Calculated properties

## brownmillerite Ba₂In₂O₅, ion: Cr3+, site: In
NEVPT2 results
vertical excitation energy to the ⁴T2 state of Cr(III): 1.70 eV
E(⁴T_1(F)) of Cr³⁺: 2.71 eV